Computed values

We ran rev-vdW-DF2 on Pt2AgCuAl12 (P3m1, #156) (pressure: 20 GPa) and found that its density of states within about 0.4 eV of the Fermi level is 0.315 states/eV per atom.
When ordered TiS1.5Te0.5 (P3m1, #156) is calculated with rev-vdW-DF2 (remark: doubtful), the density of states within about 0.4 eV of the Fermi level is 0.639 states/eV per atom.
When Mn3SeO6 (R-3, #148) is calculated with PBE, the density of states within about 0.4 eV of the Fermi level is 0.290 states/eV per atom, the spin polarisation near the Fermi level is 99.64 % and the largest spin moment on one atom is 3.972 μB.
When Co10NiAg (P3m1) is calculated with PBE, the density of states within about 0.4 eV of the Fermi level is 0.951 states/eV per atom, the spin polarisation near the Fermi level is -63.96 % and the largest spin moment on one atom is 1.729 μB.
When LaIn6 (P4/nbm, #125) is calculated with PBE+D3(BJ), the density of states within about 0.4 eV of the Fermi level is 0.286 states/eV per atom.
We ran rSCAN on TaW2Mo3N6 (P3m1, #156) ((11-20)-plane biaxial strain: +0.75%) and found that its density of states within about 0.4 eV of the Fermi level is 0.654 states/eV per atom.
When TaMoTe4 (P-3m1, #164) is calculated with revPBE (remark: doubtful), the density of states within about 0.4 eV of the Fermi level is 0.422 states/eV per atom.
When MgCo6P4 (P-6m2, #187) (uniaxial strain ε = -1% along [0001]) is calculated with PBEsol, the density of states within about 0.4 eV of the Fermi level is 0.571 states/eV per atom, the energy relative to the unstrained cell is 0.678 meV/atom and the uniaxial stress, positive in tension is -2.282 GPa.
When Au5CuSn6 (P-3m1, #164) is calculated with WC, the density of states within about 0.4 eV of the Fermi level is 0.325 states/eV per atom.
When HfWSi4 (P2/c, #13) is calculated with r2SCAN, the density of states within about 0.4 eV of the Fermi level is 0.280 states/eV per atom.
When Ru3Ni5Ge2Si2 (P3m1, #156) is calculated with PBEsol, the density of states within about 0.4 eV of the Fermi level is 0.627 states/eV per atom.
When ZrWSe2Te2 (P3m1, #156) is calculated with LDA (VWN) (remark: doubtful), the density of states within about 0.4 eV of the Fermi level is 0.504 states/eV per atom.